Task: estimate the RPBE//rev-vdW-DF2 result for the reaction Si2Cl6* → SiCl2SiCl3* + Cl* on Ni/Si-terminated NiSi(111) precovered with 2.6 Si per nm² (1.16 nm² cell) (remark: not checked against measurements).
Answer: ΔEr (each adsorbed species calculated separately) -0.79 eV

Q: What does harmonic transition-state theory on optB88-vdW//rev-vdW-DF2 give for the reaction Co(iPr-amd)2* + H* → Co(iPr-amd)* + HiPr-amd* on Co/Si-terminated CoSi(100) (HiPr-amd: N,N'-diisopropylacetamidine, iPr-amd: N,N'-diisopropylacetamidinate) (remark: the same calculation in rev-vdW-DF2 missed its lab check on barriers; close to its periodic image, so may depend on the cell's size; the barrier may be far too high, as the path may not begin at the reactant's lowest pose)?
A: The log₁₀(k1/s⁻¹), forward step, per site with θ = 1 for each adsorbed reactant, T = 200 °C is 1.0, the log₁₀(k1/s⁻¹), forward step, per site with θ = 1 for each adsorbed reactant, T = 300 °C is 3.1, the log₁₀(k1/s⁻¹), forward step, per site with θ = 1 for each adsorbed reactant, T = 400 °C is 4.6 and the common logarithm of the rate constant of the back reaction in s⁻¹ per site, at 300 °C and unit coverages is 0.1.

Task: estimate the r2SCAN+rVV10//rev-vdW-DF2 result for the Si-terminated MoSi₂(101̄1) slab (hexagonal bulk structure) with Mo(CH₃NCH₂) adsorbed (remark: the same calculation in rev-vdW-DF2 missed its lab check).
Answer: formation energy w.r.t. Mo(s) + CH₄(g) + NH₃(g) + H₂(g) 2.07 eV

Task: estimate the scalar-relativistic CCSD(T) result for an isolated neutral Na–Mo atom pair (zero of energy at infinitely separated atoms, lowest electronic state obtained) (remark: not checked against measurements).
Answer: interaction potential at an internuclear distance of 1.2 Å 38.70 eV, interaction potential at an internuclear distance of 1.3 Å 26.21 eV, interaction potential at an internuclear distance of 1.4 Å 17.83 eV, interaction potential at an internuclear distance of 1.5 Å 12.32 eV and interaction potential at an internuclear distance of 1.6 Å 8.545 eV

Task: estimate the rev-vdW-DF2 result for the band of the scissor of NH2 bonded to Ga (mixed with the antisymmetric deformation of NH3 bonded to Ga; the highest in wavenumber of 4 such; one mode per cell) on GaN(0001), with NH2 on three in four of the top Ga atoms and NH3 on the rest (1.0 nm² cell) (remark: not checked against measurements; the slab has an unscreened polarization field).
Answer: IIR per cell (E ⊥ surface) 12 km/mol

Q: What does rev-vdW-DF2 with HSE06 band edges give for Mo on the Nb site (Mo_Nb) in B-diniobium pentoxide (atoms exchanged with reservoirs of the pure elements) (remark: not checked against measurements)?
A: The midgap formation energy is 1.95 eV and the stable charge state q at midgap EF is 1 e.

Task: estimate the DFT-HSE06 result for Ga_Hf point defect close to the interface of amorphous HfO₂ on amorphous InGaZn₄O₇ (interface 1, depth 3.8 Å into a-HfO₂, 7 oxygen neighbors) (remark: one site in one model; includes a wider rearrangement of the stack; not converged with the cell's size; its depth differs with its charge; this method missed its lab check).
Answer: effective correlation energy U for defect charge q = 0 -0.85 eV

Task: estimate the harmonic transition-state theory on RPBE//rev-vdW-DF2 result for breakdown of CCHCH(O)CHCCC already adsorbed on ruthenium (101̄1) into CCHCH(O)CHCC* and adsorbed C.
Answer: log10 of the forward rate constant in s⁻¹ at 200 °C -1.2, log10 of the forward rate constant in s⁻¹ at 300 °C 1.4, log10 of the forward rate constant in s⁻¹ at 400 °C 3.2 and common logarithm of the rate constant of the back reaction in s⁻¹ per site, at 300 °C and unit coverages -5.8

Task: estimate the rev-vdW-DF2 result for loss of one Br atom from adsorbed SiBr₂Cl to the surface, forming SiBrCl* and Br*, on Si-terminated TiSi₂ (C54) (111) (remark: not checked against measurements).
Answer: ΔEr (each adsorbed species calculated separately) -0.05 eV

Q: What does PBE0-D3(BJ) give for gaseous In(NiPr2)3?
A: The permanent dipole moment is 0.32 D, the HOMO eigenvalue is -5.42 eV, the computed H-L gap is 5.18 eV, the zero-point correction is 1529.2 kJ mol⁻¹, the standard molar entropy S°_m(298 K) is 797 J/(mol K) and the ω of the strongest IR band (harmonic) is 3117 1/cm.

Task: estimate the TASK result for oxygen vacancy (V_O) in the vicinity of the Al₂O₃/Al₀.₂₅Ga₀.₇₅N(0001) interface (a-Al₂O₃/Al₀.₂₅Ga₀.₇₅N(0001̄) N-face, interface 2, 3.9 Å into the a-Al₂O₃, site bonded to 4 Al) (remark: one site in one model; one charge is only metastable; the glass itself may hold the carrier; a lower structure may be missing; the same calculation in HSE06 missed its lab check).
Answer: (+2/+1) charge transition level above the VBM of Al₀.₂₅Ga₀.₇₅N 4.35 eV

Q: What does DFT-r2SCAN give for a Zn atom (bonded to 5 O at 1.94 to 2.49 Å) in amorphous InGaZnO_x (In/Ga/Zn molar ratio 3/1/2) (quenched structure 6, no defects) (remark: such values missed their lab check; a learned potential made the glass)?
A: The C_Q (e²qQ/h) of ⁶⁷Zn is -14.0 MHz and the electric field gradient asymmetry parameter is 0.79.

Q: What does scalar-relativistic r2SCAN give for an isolated neutral As–I atom pair (for the lowest-energy unrestricted determinant found) (remark: spin-contaminated, so the true ground state's may differ)?
A: The number of spin-up minus spin-down electrons with the atoms 0.35 Å apart is 0.00 and the number of spin-up minus spin-down electrons with the atoms 0.4 Å apart is 0.00.

Q: What does LAK on r2SCAN geometries give for a Ga atom (bonded to 4 O; 3.53 Å from the defect) at an O vacancy (charge +2; the missing O was bonded to 2 Ga and 2 Zn; nearest metals Ga at 1.8 Å, Zn at 2.3 Å, Zn at 2.6 Å, Ga at 2.6 Å and Zn at 3.0 Å) in amorphous oxide of Ga and Zn in the atomic ratio 2:1 (remark: such values missed their lab check; a learned potential made the glass; includes a lasting rearrangement of the glass)?
A: The ⁷¹Ga C_Q is 22.5 MHz.

Q: What does LAK on r2SCAN geometries give for a Ga atom (bonded to 4 O; 2.96 Å from the defect) at interstitial H (charge -1; as H on metal; nearest metals Zn at 1.6 Å, In at 1.9 Å, Zn at 2.6 Å, Ga at 3.0 Å and In at 3.3 Å) in non-crystalline InGaZnO₄ (remark: such values missed their lab check; a learned potential made the glass; usually not the lowest form at this charge)?
A: The ⁷¹Ga C_Q is 15.5 MHz.

Task: estimate the DFT-r2SCAN result for H-decorated O vacancy near the interface of amorphous HfO₂ on amorphous InGaZnO₄ (a-HfO₂ side of interface 1, d = 5.7 Å) (remark: one site in one model; the passivant doesn't stay bonded at the defect; this method missed its lab check).
Answer: length of the O-H bond, charge +3 0.978 Å, O-H stretch harmonic vibrational frequency in the +3 charge state 3474 1/cm, O-H stretching-mode wavenumber including anharmonicity, charge state +3 3209 1/cm, harmonic O-D stretch wavenumber at charge state +3 2529 1/cm and anharmonic stretch wavenumber of the O-D bond, charge +3 2390 1/cm

Q: What does RPBE//r2SCAN+rVV10 give for a full inhibitor layer of pyridine (bound by pyridine → C5H4N* + ½ H2) on clean (110) surface of molybdenum (A = 1.54 nm², θ = 4.6 molecules nm⁻²) (remark: r2SCAN+rVV10 missed its lab check on layers' densities and losses)?
A: The average energy change of the reaction per molecule is -0.28 eV and the reaction energy of putting back the most weakly held molecule is 1.17 eV.

Q: What does r2SCAN+rVV10 give for Pca2₁ Hf₀.₅Zr₀.₅O₂ with Y on 6.25% and Ta on 6.25% of the cation sites (biaxially strained (0%) (001) film, one Hf₁₄Zr₁₄Y₂Ta₂O₆₄ special quasi-random supercell, monodomain state, direction 1 the long axis and direction 3 the polar axis, with P measured from fluorite) (remark: not checked against measurements)?
A: The stress-form piezoelectric constant (e33) is -1.55 C/m2, the stress-form piezoelectric constant (e31) is -1.69 C/m2, the stress-form piezoelectric constant (e32) is -1.63 C/m2, the stress-form piezoelectric constant (e15) is -0.24 C/m2 and the stress-form piezoelectric constant (e24) is 0.71 C/m2.

Q: What does DFT (LDA) give for P42/nmc HfO₂ containing 6.25 cation% Al, 3.12 cation% Ti and compensating vacancies on 1.56% of O sites (zero pressure, one Hf₂₉Al₂TiO₆₃ SQS) (remark: not checked against measurements; the tetragonal cell is distorted, and is tetragonal only on average)?
A: The mean electronic dielectric constant is 5.08.

Task: estimate the HSE06 ΔSCF on r2SCAN+rVV10 geometries result for an N atom (in N2O; bonded to N, and to C of the surface) of reacted N2O (turned into CH3N2O (with CH3 from the slab, on Si)) on α-cristobalite SiO₂(101) with a surface Si–CH₃ density of 4.9 nm⁻² (adsorbate coverage of 0.61 per nm²) (remark: not checked against measurements; other products may be lower; less sure, as electrons probably drifted into a level that the hole pulls down).
Answer: N 1s XPS chemical shift referenced to the N-bonded N atom of gas-phase N₂O -2.86 eV

Q: What does ωB97X-D3(BJ) give for the reactant-side complex on the gas-phase abstraction pathway from SiH₃N(CH₃)₂ + Cl to SiH₂N(CH₃)₂ + HCl (2S+1 = 2)?
A: The entropy with respect to the infinitely separated reactants (298 K, 1 bar) is -121.2 J/(mol K), the d(N–Cl) of the additional bond between the reactants is 2.40 Å, the MBO(N–Cl) for the additional bond between reactants 1 and 2 is 0.41, the d(Si–Cl) of the additional bond between the reactants is 2.95 Å, the MBO(Si–Cl) for the additional bond between reactants 1 and 2 is 0.14 and the total Hirshfeld charge of the reactant 1 fragment is 0.26 e.

Q: What does PBE0-D3(BJ)//ωB97X-D3(BJ) give for the gas-phase dissociative electron attachment e⁻ + TaCl4(OtBu) → TaCl3(OtBu)⁻ + Cl (remark: not checked against measurements)?
A: The minimum energy thermochemically required for the reaction at 0 K is 2.59 eV.

Q: What does PBE0-D3(BJ)//ωB97X-D3(BJ) give for the gas-phase DEA channel Ru(C₄H₆)(CO) + e⁻ → Ru(C₄H₆)⁻ + CO (ligand: butadiene) (remark: not checked against measurements)?
A: The minimum energy thermochemically required for the reaction at 0 K is 2.05 eV.

Task: estimate the PBEsol + Boltzmann transport with a constant mean free path result for Cs₂Cu₅Se₄ (space group Cmcm, No. 63) (geometry optimized at the r²SCAN level, axis convention a < c < b) (remark: the same calculation in r2SCAN missed its lab check; so anisotropic that a polycrystal's value can lie far from the mean; numerically unsure, as it hardly conducts in one direction).
Answer: single-band carrier concentration at 295 K from the absolute value of the mean RH 0.190 ×10²² cm⁻³